Relaxed structures from a DFT study of interstitial Al at the perfect screw dislocation in Si (Fd-3m)

They can include metastable forms and reference structures, such as a clean host or a free molecule. Learned potentials proposed many of the starting structures, and made any amorphous part.

The defect in the dipole's cell (AlSi576, charge -1), relaxed in r2SCAN:
577
Lattice="20.3435 -18.8596 1.9249 19.8426 18.8596 -1.9245 0 0 15.3992" pbc="T T T"
Si 28.89 9.82 -0.955
Si 13.288 8.963 -0.706
Si 26.649 9.099 -0.722
Si 13.283 6.607 -0.633
Si 15.508 9.769 -0.559
Si 24.411 13.016 -0.578
Si 17.765 5.874 -0.463
Si 24.43 5.936 -0.522
Si 19.981 6.684 -0.451
Si 19.974 9.04 -0.496
Si 22.195 9.848 -0.536
Si 15.507 12.126 -0.531
Si 22.189 12.207 -0.486
Si 17.725 12.931 -0.449
Si 17.792 3.52 -0.32
Si 17.712 15.286 -0.314
Si 19.92 16.104 -0.291
Si 13.572 -0.455 0.047
Si 26.656 -0.384 0.04
Si 15.737 0.359 -0.03
Si 22.237 0.418 -0.019
Si 39.083 0.388 0.001
Si 19.859 18.456 -0.045
Si 5.596 0.442 0.078
Si 28.764 0.546 0.343
Si 24.646 -3.509 0.398
Si 13.507 -2.813 0.359
Si 5.486 2.785 0.356
Si 34.53 3.475 0.391
Si 26.869 -2.71 0.538
Si 32.313 2.655 0.519
Si 11.322 -3.702 0.643
Si 7.719 3.506 0.607
Si 11.309 -6.02 0.718
Si 7.713 5.88 0.702
Si 29.157 -6.685 0.838
Si 30.011 6.674 0.845
Si 30.02 9.032 0.921
Si 9.056 -6.682 1.043
Si 9.929 6.645 1.048
Si 9.931 9.007 0.968
Si 31.393 -5.968 1.168
Si 31.401 -3.622 1.235
Si 27.758 3.68 1.225
Si 27.76 6.005 1.168
Si 12.173 9.734 1.188
Si 25.536 9.878 1.241
Si 12.206 2.675 1.349
Si 14.414 5.835 1.338
Si 25.541 12.234 1.302
Si 6.763 -2.663 1.377
Si 16.634 6.642 1.437
Si 23.315 6.717 1.41
Si 16.628 8.998 1.384
Si 23.315 9.074 1.375
Si 18.849 9.805 1.43
Si 14.391 12.897 1.389
Si 4.543 -3.482 1.498
Si 33.609 -2.817 1.522
Si 25.571 2.794 1.533
Si 14.429 3.479 1.489
Si 21.098 5.909 1.485
Si 18.84 12.16 1.472
Si 21.057 12.969 1.464
Si 10.287 -0.549 1.602
Si 18.912 2.735 1.642
Si 21.122 3.554 1.62
Si 21.03 15.323 1.608
Si 33.595 -0.465 1.835
Si 23.337 -0.38 1.935
Si 2.203 0.417 1.907
Si 12.408 0.352 1.883
Si 18.965 0.385 1.921
Si 25.507 0.434 1.874
Si 35.783 0.357 1.917
Si 16.767 -0.435 1.963
Si 6.674 -0.339 2.027
Si 19.165 -16.121 2.176
Si 21.374 -15.304 2.199
Si 21.283 -3.54 2.212
Si 16.833 -2.787 2.188
Si 21.351 -12.95 2.331
Si 19.093 -6.701 2.338
Si 21.312 -5.894 2.349
Si 14.622 -3.592 2.29
Si 23.495 -2.724 2.26
Si 35.674 2.703 2.259
Si 4.362 3.575 2.284
Si 16.885 -12.219 2.373
Si 23.569 -12.148 2.407
Si 16.879 -9.861 2.423
Si 23.57 -9.79 2.439
Si 19.1 -9.057 2.381
Si 14.634 -5.946 2.42
Si 14.662 -13.023 2.464
Si 25.797 -6.631 2.512
Si 10.157 -2.772 2.511
Si 12.414 -9.091 2.622
Si 25.79 -8.986 2.576
Si 12.418 -6.742 2.63
Si 28.048 -3.502 2.569
Si 31.16 3.494 2.551
Si 28.035 -5.869 2.697
Si 8.813 2.865 2.655
Si 31.153 5.857 2.695
Si 28.791 0.572 2.815
Si 8.71 0.559 2.931
Si 28.892 9.835 2.898
Si 7.936 -5.861 3.035
Si 11.061 5.843 3.042
Si 32.527 -6.782 3.102
Si 30.289 -2.836 3.132
Si 28.913 2.882 3.074
Si 26.65 6.746 3.138
Si 26.656 9.095 3.134
Si 7.948 -3.494 3.154
Si 11.062 3.478 3.183
Si 13.291 6.613 3.225
Si 13.29 8.967 3.156
Si 24.437 5.938 3.327
Si 15.509 9.77 3.296
Si 22.191 9.842 3.315
Si 15.504 12.127 3.328
Si 24.408 13.006 3.269
Si 34.722 -3.608 3.443
Si 17.757 5.867 3.388
Si 19.975 6.679 3.401
Si 19.971 9.034 3.355
Si 22.187 12.199 3.364
Si 17.72 12.936 3.407
Si 3.396 -2.717 3.484
Si 15.566 2.695 3.475
Si 17.781 3.511 3.529
Si 24.455 3.582 3.453
Si 17.691 15.292 3.545
Si 36.932 -2.793 3.551
Si 22.244 2.772 3.562
Si 19.902 16.106 3.567
Si 3.239 -0.377 3.825
Si 36.911 -0.439 3.801
Si 26.773 -0.331 3.754
Si 15.602 0.354 3.838
Si 22.283 0.422 3.838
Si 32.565 0.361 3.816
Si 39.105 0.383 3.845
Si 19.832 18.455 3.846
Si 30.465 -0.611 3.921
Si 13.379 -0.461 3.935
Si 20.097 -0.403 3.863
Si 5.405 0.436 3.901
Si 22.496 -16.093 4.1
Si 18.042 -15.342 4.136
Si 17.956 -3.571 4.128
Si 20.167 -2.755 4.107
Si 24.65 -3.484 4.242
Si 13.494 -2.805 4.21
Si 5.472 2.794 4.21
Si 34.536 3.488 4.243
Si 18.014 -12.986 4.276
Si 24.689 -12.931 4.335
Si 20.233 -12.178 4.266
Si 20.226 -9.82 4.308
Si 22.449 -9.016 4.35
Si 15.76 -6.726 4.332
Si 22.446 -6.656 4.299
Si 17.978 -5.925 4.258
Si 13.542 -12.238 4.434
Si 15.761 -9.083 4.364
Si 24.669 -5.848 4.394
Si 26.873 -2.665 4.356
Si 32.319 2.681 4.369
Si 26.912 -12.152 4.505
Si 13.542 -9.886 4.5
Si 26.914 -9.797 4.518
Si 11.261 -3.525 4.458
Si 7.658 3.683 4.494
Si 11.268 -5.899 4.554
Si 7.671 6.001 4.568
Si 29.151 -6.691 4.689
Si 30.02 6.665 4.684
Si 29.144 -9.049 4.762
Si 9.931 9.021 4.819
Si 30.022 9.025 4.763
Si 9.052 -6.663 4.901
Si 9.923 6.664 4.893
Si 31.408 -6.038 4.998
Si 27.787 5.94 5.012
Si 12.17 9.748 5.049
Si 31.41 -3.718 5.059
Si 27.793 3.589 5.072
Si 25.533 9.873 5.09
Si 6.774 -2.694 5.2
Si 12.215 2.645 5.228
Si 14.412 5.824 5.194
Si 16.629 8.994 5.236
Si 23.314 9.068 5.224
Si 25.532 12.227 5.155
Si 14.38 12.906 5.243
Si 4.552 -3.498 5.341
Si 14.436 3.463 5.348
Si 21.1 5.907 5.333
Si 16.633 6.636 5.29
Si 23.317 6.711 5.259
Si 18.85 9.804 5.28
Si 18.845 12.161 5.321
Si 21.064 12.972 5.313
Si 33.595 -2.825 5.364
Si 25.584 2.799 5.378
Si 8.691 0.531 5.453
Si 18.912 2.735 5.487
Si 21.123 3.552 5.467
Si 21.04 15.329 5.451
Si 33.667 -0.466 5.684
Si 6.572 -0.371 5.734
Si 18.977 0.384 5.742
Si 25.665 0.452 5.68
Si 16.786 -0.436 5.763
Si 23.449 -0.363 5.767
Si 2.195 0.414 5.814
Si 35.831 0.353 5.768
Si 12.3 0.321 5.88
Si 19.168 -16.126 6.027
Si 21.378 -15.313 6.048
Si 16.832 -2.786 6.029
Si 14.62 -3.594 6.136
Si 21.3 -3.527 6.064
Si 23.516 -2.707 6.113
Si 35.672 2.694 6.107
Si 4.356 3.573 6.141
Si 21.356 -12.957 6.181
Si 16.888 -12.211 6.224
Si 19.105 -9.049 6.233
Si 19.101 -6.693 6.192
Si 21.321 -5.884 6.202
Si 14.667 -13.013 6.321
Si 23.574 -12.154 6.258
Si 16.883 -9.853 6.275
Si 23.569 -9.798 6.289
Si 14.636 -5.948 6.261
Si 30.396 -0.616 6.332
Si 12.411 -9.084 6.443
Si 25.796 -9.016 6.42
Si 12.412 -6.729 6.431
Si 25.792 -6.653 6.357
Si 28.01 -3.507 6.391
Si 8.823 2.754 6.361
Si 31.154 3.503 6.403
Si 28.016 -5.872 6.544
Si 10.167 -2.883 6.505
Si 31.146 5.865 6.546
Si 28.892 9.816 6.745
Si 10.267 -0.578 6.783
Si 7.919 -5.861 6.894
Si 30.248 -2.879 6.891
Si 11.044 5.844 6.884
Si 32.515 -6.767 6.973
Si 7.919 -3.497 7.033
Si 28.923 2.853 6.972
Si 11.031 3.476 7.004
Si 26.656 6.725 6.969
Si 13.286 8.961 7.005
Si 26.657 9.075 6.972
Si 13.282 6.606 7.072
Si 15.506 9.769 7.143
Si 24.413 13.013 7.124
Si 17.767 5.873 7.239
Si 24.44 5.928 7.173
Si 19.976 9.038 7.206
Si 22.197 9.845 7.165
Si 15.504 12.127 7.172
Si 22.192 12.203 7.215
Si 34.69 -3.599 7.303
Si 3.414 -2.716 7.326
Si 15.585 2.699 7.333
Si 24.459 3.573 7.303
Si 19.984 6.682 7.251
Si 17.722 12.932 7.252
Si 36.903 -2.79 7.412
Si 22.247 2.768 7.407
Si 17.795 3.519 7.382
Si 17.697 15.287 7.383
Si 19.909 16.104 7.407
Si 32.331 0.295 7.514
Si 28.84 0.589 7.465
Si 13.572 -0.456 7.749
Si 3.374 -0.374 7.684
Si 20.095 -0.401 7.699
Si 36.839 -0.441 7.701
Si 26.709 -0.347 7.695
Si 15.737 0.359 7.673
Si 22.304 0.416 7.659
Si 39.038 0.38 7.719
Si 19.844 18.456 7.657
Si 5.598 0.442 7.782
Si 22.487 -16.092 7.963
Si 18.039 -15.342 7.984
Si 17.954 -3.564 7.975
Si 20.167 -2.753 7.954
Si 18.013 -12.987 8.124
Si 20.232 -12.179 8.113
Si 17.973 -5.92 8.107
Si 24.659 -3.489 8.094
Si 13.507 -2.814 8.06
Si 5.487 2.787 8.058
Si 34.502 3.454 8.084
Si 24.69 -12.932 8.195
Si 20.229 -9.823 8.156
Si 15.757 -9.079 8.215
Si 22.45 -9.015 8.199
Si 15.753 -6.723 8.184
Si 22.45 -6.657 8.15
Si 24.673 -5.853 8.242
Si 26.888 -2.677 8.226
Si 32.278 2.622 8.197
Si 13.533 -12.222 8.284
Si 13.53 -9.86 8.347
Si 11.322 -3.703 8.344
Si 7.719 3.509 8.307
Si 26.905 -12.132 8.404
Si 26.91 -9.782 8.395
Si 11.309 -6.021 8.418
Si 7.713 5.884 8.402
Si 29.143 -6.675 8.542
Si 30.015 6.661 8.545
Si 29.143 -9.037 8.614
Si 30.021 9.022 8.62
Si 9.056 -6.685 8.743
Si 9.928 6.653 8.747
Si 9.928 9.016 8.665
Si 31.379 -5.955 8.842
Si 31.327 -3.604 8.942
Si 27.765 3.632 8.928
Si 27.771 5.967 8.871
Si 12.163 9.76 8.886
Si 25.544 9.858 8.938
Si 12.207 2.675 9.049
Si 14.414 5.838 9.041
Si 25.545 12.22 8.999
Si 6.766 -2.664 9.077
Si 16.635 6.643 9.137
Si 23.325 6.708 9.108
Si 16.629 9 9.084
Si 23.319 9.066 9.073
Si 18.849 9.804 9.129
Si 14.381 12.912 9.082
Si 4.546 -3.484 9.198
Si 33.541 -2.828 9.224
Si 25.572 2.79 9.236
Si 14.429 3.481 9.19
Si 21.106 5.904 9.183
Si 18.841 12.16 9.169
Si 21.058 12.968 9.161
Si 10.288 -0.55 9.303
Si 18.92 2.733 9.34
Si 21.132 3.547 9.318
Si 21.031 15.322 9.3
Al 29.479 -0.603 9.486
Si 33.36 -0.483 9.525
Si 23.398 -0.371 9.629
Si 35.62 0.337 9.621
Si 2.193 0.418 9.607
Si 12.407 0.352 9.583
Si 18.988 0.383 9.61
Si 25.587 0.443 9.585
Si 16.783 -0.435 9.657
Si 6.68 -0.339 9.727
Si 19.151 -16.127 9.882
Si 21.363 -15.308 9.902
Si 21.296 -3.535 9.913
Si 16.837 -2.788 9.887
Si 21.347 -12.952 10.033
Si 19.096 -6.701 10.038
Si 14.624 -3.592 9.99
Si 23.51 -2.718 9.962
Si 35.631 2.687 9.962
Si 4.361 3.577 9.983
Si 16.874 -12.228 10.072
Si 23.567 -12.147 10.107
Si 16.875 -9.867 10.123
Si 23.572 -9.788 10.14
Si 19.098 -9.059 10.081
Si 14.634 -5.947 10.12
Si 21.316 -5.891 10.05
Si 14.648 -13.037 10.162
Si 25.802 -6.619 10.212
Si 10.157 -2.774 10.211
Si 12.414 -9.094 10.322
Si 25.792 -8.976 10.275
Si 12.418 -6.745 10.33
Si 28.061 -3.456 10.254
Si 31.151 3.464 10.26
Si 28.036 -5.837 10.407
Si 8.816 2.867 10.353
Si 31.142 5.834 10.399
Si 8.713 0.561 10.631
Si 28.894 9.825 10.599
Si 7.937 -5.866 10.735
Si 11.062 5.847 10.74
Si 32.511 -6.749 10.791
Si 30.251 -2.624 10.803
Si 28.899 2.908 10.828
Si 26.662 6.718 10.847
Si 26.661 9.074 10.835
Si 7.949 -3.497 10.854
Si 11.064 3.481 10.881
Si 13.289 6.626 10.924
Si 13.284 8.985 10.853
Si 24.441 5.93 11.03
Si 15.507 9.779 10.992
Si 22.193 9.839 11.012
Si 15.501 12.136 11.019
Si 24.409 13.003 10.963
Si 34.706 -3.591 11.136
Si 17.759 5.866 11.085
Si 19.978 6.676 11.097
Si 19.973 9.033 11.053
Si 22.188 12.197 11.061
Si 17.72 12.938 11.1
Si 36.919 -2.788 11.245
Si 3.396 -2.716 11.179
Si 15.568 2.694 11.173
Si 17.784 3.51 11.225
Si 24.459 3.575 11.162
Si 17.699 15.295 11.23
Si 28.662 0.681 11.336
Si 22.248 2.767 11.265
Si 19.908 16.107 11.258
Si 3.245 -0.376 11.517
Si 36.848 -0.435 11.479
Si 15.608 0.352 11.531
Si 22.303 0.416 11.531
Si 39.063 0.382 11.53
Si 19.835 18.458 11.518
Si 13.383 -0.462 11.631
Si 20.111 -0.404 11.556
Si 26.637 -0.362 11.59
Si 5.409 0.438 11.596
Si 32.42 0.361 11.62
Si 22.494 -16.092 11.8
Si 18.012 -15.358 11.836
Si 17.958 -3.572 11.826
Si 20.17 -2.756 11.806
Si 13.494 -2.806 11.908
Si 5.475 2.796 11.907
Si 17.999 -12.998 11.976
Si 24.691 -12.928 12.034
Si 20.221 -12.186 11.966
Si 20.221 -9.828 12.007
Si 22.444 -9.021 12.05
Si 15.758 -6.731 12.031
Si 22.443 -6.662 12
Si 17.977 -5.928 11.956
Si 24.654 -3.494 11.951
Si 34.511 3.485 11.951
Si 13.531 -12.251 12.136
Si 15.756 -9.088 12.063
Si 24.666 -5.855 12.097
Si 26.881 -2.693 12.078
Si 32.29 2.683 12.104
Si 26.915 -12.144 12.204
Si 13.537 -9.896 12.2
Si 26.921 -9.787 12.216
Si 11.261 -3.528 12.158
Si 7.66 3.686 12.192
Si 11.268 -5.903 12.254
Si 30.347 -0.482 12.295
Si 7.674 6.005 12.266
Si 29.163 -6.672 12.384
Si 30.01 6.649 12.396
Si 29.152 -9.033 12.461
Si 9.935 9.026 12.514
Si 30.019 9.013 12.466
Si 9.052 -6.67 12.601
Si 9.927 6.668 12.591
Si 31.405 -5.967 12.682
Si 31.426 -3.622 12.727
Si 12.166 9.776 12.744
Si 27.792 3.584 12.842
Si 27.774 5.939 12.757
Si 25.532 9.874 12.784
Si 6.774 -2.695 12.897
Si 12.216 2.646 12.925
Si 14.412 5.826 12.888
Si 16.629 8.997 12.931
Si 23.313 9.068 12.923
Si 25.531 12.228 12.851
Si 14.388 12.915 12.939
Si 4.552 -3.5 13.036
Si 14.436 3.464 13.044
Si 21.099 5.906 13.032
Si 16.633 6.638 12.986
Si 23.316 6.712 12.957
Si 18.85 9.805 12.976
Si 18.845 12.163 13.015
Si 21.064 12.973 13.009
Si 33.616 -2.798 13.077
Si 25.575 2.785 13.096
Si 21.041 15.33 13.146
Si 8.692 0.532 13.151
Si 18.909 2.734 13.185
Si 21.12 3.55 13.165
Si 6.573 -0.371 13.43
Si 33.66 -0.444 13.411
Si 18.974 0.382 13.431
Si 16.784 -0.439 13.456
Si 23.377 -0.374 13.515
Si 2.197 0.416 13.498
Si 25.562 0.44 13.471
Si 35.828 0.363 13.474
Si 12.302 0.321 13.576
Si 19.157 -16.128 13.721
Si 21.371 -15.316 13.744
Si 16.83 -2.789 13.726
Si 14.619 -3.597 13.834
Si 21.292 -3.536 13.766
Si 23.505 -2.72 13.818
Si 35.675 2.704 13.805
Si 4.358 3.573 13.837
Si 21.352 -12.96 13.878
Si 16.879 -12.215 13.925
Si 19.099 -9.054 13.933
Si 19.094 -6.698 13.892
Si 21.313 -5.891 13.902
Si 14.658 -13.018 14.026
Si 23.573 -12.156 13.956
Si 16.878 -9.859 13.975
Si 23.57 -9.799 13.988
Si 14.634 -5.951 13.96
Si 12.407 -9.091 14.144
Si 25.798 -9.017 14.12
Si 12.41 -6.734 14.131
Si 25.796 -6.655 14.058
Si 28.025 -3.516 14.112
Si 8.824 2.754 14.059
Si 31.12 3.471 14.136
Si 28.026 -5.877 14.246
Si 10.166 -2.883 14.204
Si 31.13 5.842 14.26
Si 10.268 -0.578 14.48
Si 7.919 -5.862 14.592
Si 30.285 -2.931 14.643
Si 11.046 5.843 14.582
Si 32.51 -6.728 14.66
Si 7.917 -3.497 14.731
Si 30.449 -0.618 14.661
Si 28.909 2.742 14.745
Si 11.033 3.476 14.703
Si 26.637 6.759 14.678
Si 34.733 -3.589 14.993
Si 3.414 -2.716 15.021
Si 15.583 2.699 15.03
Si 24.447 3.58 15.007
Si 36.94 -2.786 15.107
Si 22.233 2.77 15.112
Si 3.371 -0.374 15.375
Si 20.048 -0.405 15.408
Si 36.904 -0.436 15.37
Si 32.482 0.323 15.353
Si 22.489 -16.091 15.657
Si 18.041 -15.339 15.683
Si 17.945 -3.569 15.674
Si 20.156 -2.756 15.654
Si 18.015 -12.985 15.822
Si 20.232 -12.18 15.811
Si 22.442 -6.666 15.849
Si 17.967 -5.925 15.806
Si 24.691 -12.931 15.892
Si 20.226 -9.825 15.855
Si 15.751 -9.085 15.915
Si 22.447 -9.021 15.897
Si 15.747 -6.728 15.883
Si 24.665 -5.867 15.94
Si 13.521 -12.234 15.989
Si 13.523 -9.87 16.048
Si 26.907 -12.133 16.102
Si 26.913 -9.783 16.094
Si 29.151 -9.045 16.315
